First-principles data

Q: What does r²SCAN give for YNiCu (space group Pmma) (-1% biaxial strain in the (100) plane)?
A: The mean atomic volume is 17.5 A^3/atom.

Q: What does PET-OMAD-S (machine-learned potential) give for CuAuInAlTe4 (space group I-4, no. 82)?
A: The mean atomic volume is 29.7 A^3/atom.